At the r2SCAN level, Sc4Pd5Au [C2/m] shows a states at Fermi level with spin-orbit coupling of 0.60 per eV per atom.

According to r2SCAN, Zr2WRu5B2 [P4/mbm] has a states at Fermi level with spin-orbit coupling of 0.22 per eV per atom and a cohesive energy with spin-orbit coupling of 6.79 eV/atom.

According to r2SCAN, Ti4GeC2Bi [P-6m2] has a states at Fermi level with spin-orbit coupling of 0.56 per eV per atom.

According to r2SCAN, Ir2HfSn [P6_3/mmc] has a states at Fermi level with spin-orbit coupling of 0.58 per eV per atom.

According to r2SCAN, LaIrPtAl2 [P4/nmm] has a states at Fermi level with spin-orbit coupling of 0.54 per eV per atom and a cohesive energy with spin-orbit coupling of 5.62 eV/atom.

At the r2SCAN level, Ag2Au8In3 [C2/m] shows a states at Fermi level with spin-orbit coupling of 0.34 per eV per atom.

According to r2SCAN, Au6InSn [I4/mmm] has a states at Fermi level with spin-orbit coupling of 0.33 per eV per atom.

According to r2SCAN, Ni2RhPt3 [Cmmm] has a states at Fermi level with spin-orbit coupling of 1.08 per eV per atom and a cohesive energy with spin-orbit coupling of 5.06 eV/atom.

According to r2SCAN, BaIrInSn [R3m] has a states at Fermi level with spin-orbit coupling of 0.58 per eV per atom.

According to r2SCAN, YPt7Si2 [I4/mmm] has a states at Fermi level with spin-orbit coupling of 0.27 per eV per atom and a cohesive energy with spin-orbit coupling of 5.81 eV/atom.

According to r2SCAN, Ti2TaVC4 [P2/m] has a states at Fermi level with spin-orbit coupling of 0.35 per eV per atom and a cohesive energy with spin-orbit coupling of 7.30 eV/atom.

At the r2SCAN level, ScMgAuZn [F-43m] shows a states at Fermi level with spin-orbit coupling of 0.51 per eV per atom.